| Formula | Symmetry | Method | Splitting of the top two valence bands [eV] |
|---|---|---|---|
| SiO2 | Ibam | r2SCAN meta-GGA | 0.00 |
| Sr3InP3 | Pnma | r2SCAN+rVV10 | 0.01 |
| SrCaMgSbP | Cmc21 | r2SCAN+rVV10 | 0.19 |
| C4H10BrNO | P21/c | r2SCAN+rVV10 | 0.00 |
| Ca3MoO6 | R-3 | r2SCAN meta-GGA | 0.01 |
| Cs2Li2SnCl6 | C2/m | r2SCAN+rVV10 | 1.63 |
| Tl3BO3 | P63/m | r2SCAN meta-GGA | 0.92 |
| BaCo2P2 | P3221 | r2SCAN meta-GGA | 0.00 |
| FrAlTe2 | C2/c | r2SCAN+rVV10 | 0.28 |
| LiCdCl3 | P21/m | r2SCAN+rVV10 | 0.00 |
| Cs4CaGe3Br12 | Im-3m | r2SCAN+rVV10 | 1.15 |
| C8H7BrN4 | Pca21 | r2SCAN+rVV10 | 0.00 |
| SrYBO4 | P21/m | r2SCAN meta-GGA | 0.26 |
| Tl6HgBr8 | R-3 | r2SCAN+rVV10 | 0.05 |
| LaWO4F | C2/m | r2SCAN meta-GGA | 0.10 |
| Ba6La2Ga4O15 | Cc | r2SCAN meta-GGA | 0.00 |